{"formula": "Pt10NiPd", "sg": "Cm", "xc": "GGA-PBEsol", "mass density [g cm⁻³]": 19.85, "mean NN distance [Å]": 2.689, "cell length a [Å]": 5.434, "b lattice parameter [Å]": 9.228, "length of lattice vector c [Å]": 7.189, "conventional-cell β [°]": 100.8}
{"formula": "orthorhombic Sc2Cu4AlGa5", "sg": "Cmmm, no. 65", "xc": "r²SCAN", "mass density [g cm⁻³]": 6.496, "mean NN distance [Å]": 2.566, "cell length a [Å]": 5.166, "b lattice parameter [Å]": 8.888, "length of lattice vector c [Å]": 8.012, "mean bond length at the Al site for 8-fold coordination [Å]": 2.523}